{"compound": "Pt3Au2", "space_group": "R-3m", "system": "+3% shear strain between [11-20] and [0001]", "method": "GGA-PBEsol", "DOS within ~0.2 eV of E_F [states/eV per atom]": 0.987, "energy difference ΔE with respect to the unstrained lattice [meV/atom]": 1.472, "shear stress [GPa]": 1.006}
{"compound": "K₃H₂F", "space_group": "P3̄m1, no. 164", "method": "PBEsol+D3(BJ)-ATM", "formation enthalpy [eV/atom]": -1.12}
{"compound": "WPtCd", "space_group": "P4/nmm", "system": "-3% biaxial strain in the (001) plane", "method": "HSE", "DOS within ~0.2 eV of E_F [states/eV per atom]": 0.330, "energy difference ΔE with respect to the unstrained lattice [meV/atom]": 45.16, "half-trace of the in-plane stress tensor (compression negative) [GPa]": -14.04}
{"compound": "Zr₄Cu", "space_group": "I4/mmm, no. 139", "method": "MACE-MPA-0 (machine-learned potential)", "Hill shear modulus [GPa]": 32.96, "modulus of elasticity (Hill average) [GPa]": 88.81, "elastic stiffness c11 [GPa]": 145.2, "elastic stiffness c12 [GPa]": 54.68, "elastic stiffness c13 [GPa]": 88.14, "elastic stiffness c33 [GPa]": 119.1}
{"compound": "Cs₃At₂IBr₃Cl₃", "space_group": "Cm, no. 8", "method": "PET-MAD-S 1.6+D3(BJ) (machine-learned potential)", "frequency of the lowest Γ-point optical mode (negative values denote imaginary frequencies) [1/cm]": 31.29}
{"compound": "Cd₂HgZnTe₄", "space_group": "Pm, no. 6", "method": "HISS", "atomic volume [A^3/atom]": 33.1}
{"compound": "LiLuS₂", "space_group": "R3̄m, no. 166", "method": "GGA-PBEsol", "static dielectric constant κ": 17.3}
{"compound": "HfTaCu", "space_group": "P4/mmm, no. 123", "method": "HSE", "remark": "without LO-TO splitting", "highest phonon wavenumber at q = 0 (without LO–TO splitting) [1/cm]": 182}
{"compound": "Cu₂MnZrTe₄", "space_group": "Fmm2, no. 42", "method": "BEEF-vdW", "m_e* [m_e]": 0.51}
{"compound": "Cu6AlGe", "space_group": "P-6m2", "method": "r2SCAN+SOC", "formation enthalpy [eV/atom]": -0.07}
{"compound": "In4N3Sb", "space_group": "P3m1", "system": "on the lattice of In4N3As", "method": "r²SCAN", "DOS within ~0.2 eV of E_F [states/eV per atom]": 0.201}
{"compound": "rhombohedral aluminum carbide", "space_group": "R3̄m, no. 166", "system": "+0.75% biaxial strain in the (11-20) plane", "method": "PET-OMAD-S (machine-learned potential)", "energy difference ΔE with respect to the unstrained lattice [meV/atom]": 1.290, "half-trace of the in-plane stress tensor (compression negative) [GPa]": 2.416}
{"compound": "GeSi₂", "space_group": "I4̄m2, no. 119", "system": "+2.4% uniaxial strain along [001], other dimensions held", "method": "GGA-PBEsol", "energy difference ΔE with respect to the unstrained lattice [meV/atom]": 5.264, "longitudinal stress in uniaxial tension (+) or compression (−) [GPa]": 3.357}
{"compound": "Ag2InAlSeS3", "space_group": "P1", "method": "GGA-PBEsol", "m_e* [m_e]": 0.13}
{"compound": "Ga₅AlN₆", "space_group": "Cmmm, no. 65", "method": "HSE", "calculated minimum direct band gap [eV]": 2.775}
{"compound": "SnSi3Ge6", "space_group": "Cm", "system": "+3.38% shear strain between [010] and [100]", "method": "HSE", "calculated minimum direct band gap [eV]": 1.138, "energy difference ΔE with respect to the unstrained lattice [meV/atom]": 3.559, "shear stress [GPa]": 1.462}